| Crystal | Space group | Functional | Mean distance d_avg of the 3 nearest atoms from the Ag site [angstrom] |
|---|---|---|---|
| Sr3Ag4Si2 | No. 12 | r²SCAN | 2.652 |